Simulation summary

Experiment gives AgErSe2 (P212121) a density of 7.25 g/cm³ (orthorhombic, AgErSe2 type, direct density measurement). According to r²SCAN, AgErSe2 (#19) has a crystallographic density Dx of 7.39 g/cm³ and an energy above the convex hull of competing phases of 7 meV/atom.